First-principles data

Task: estimate the DFT (r2SCAN) result for ScBi3O6 [P21/c].
Answer: hole effective mass mh* harmonically averaged over directions 0.973 mₑ

Q: What does DFT (PBEsol) give for Rb2NaIrCl6 [P-3m1]?
A: The hole effective mass mh* harmonically averaged over directions is 2.832 mₑ, the G_Hill is 6.41 GPa, the modulus of elasticity (Hill average) is 15.89 GPa, the C11 is 24.64 GPa and the C12 is 7.10 GPa.

Q: What does DFT-LDA give for GeS2 [P2_1/c]?
A: The hole effective mass mh* harmonically averaged over directions is 0.638 mₑ, the G_Hill is 10.28 GPa, the modulus of elasticity (Hill average) is 26.50 GPa and the isotropic Poisson ratio (VRH) is 0.289.
In experiments on GeS2 (amorphous), the shear modulus is 8.9 GPa and the Young's modulus is 20 GPa.

Q: What does DFT (r2SCAN) give for YAgS2 [P3m1]?
A: The hole effective mass mh* harmonically averaged over directions is 0.995 mₑ.

Q: What does DFT (PBEsol) give for ZrMoO5 [C2/c] (remark: doubtful)?
A: The hole effective mass mh* harmonically averaged over directions is 0.618 mₑ.

Task: estimate the DFT (r2SCAN) result for ordered Ta0.25Nb0.75NO [C2].
Answer: hole effective mass mh* harmonically averaged over directions 0.539 mₑ, G_Hill 66.33 GPa, modulus of elasticity (Hill average) 179.5 GPa, mixing energy relative to TaNO and NbNO in the I41md structure 0.101 meV/atom, isotropic Poisson ratio (VRH) 0.353 and aggregate compressional wave velocity VP 6.925 km/s

Task: estimate the r2SCAN+rVV10 result for NaSr4Ta3O12 [Im-3m] (remark: doubtful).
Answer: hole effective mass mh* harmonically averaged over directions 2.735 mₑ

Q: What does r2SCAN+D3(BJ) give for K2CdSnS4 [I-42m]?
A: The hole effective mass mh* harmonically averaged over directions is 1.124 mₑ.